DFT results

* GaAl2BN4 (space group I-42m), at 3 GPa: mBJ theoretical band gap E_g 4.6 eV
* Ag3Ge (space group Pm-3m): r2SCAN electronic density of states near the Fermi level (within about 0.2 eV) 0.317 states/eV per atom, average electron speed at the Fermi level 10.74 10⁵ m/s, orientationally averaged unscreened plasma frequency 7.728 eV, direction-averaged ρλ 9.458 10⁻¹⁶ Ω m²
* Sn2PtS3Te3 (space group P3m1): r²SCAN+rVV10 calculated density 6.532 g/cc, mean nearest-neighbor separation 2.686 Å, a-axis lattice constant 3.850 Å, cell length c 18.05 Å, mean bond length between the Pt site and its 3 nearest neighbours 2.505 Å
* cubic spinel cadmium indium oxide: LDA (remark: doubtful) average electronic part of the relative permittivity 5.054, polarization-averaged long-wavelength refractive index 2.248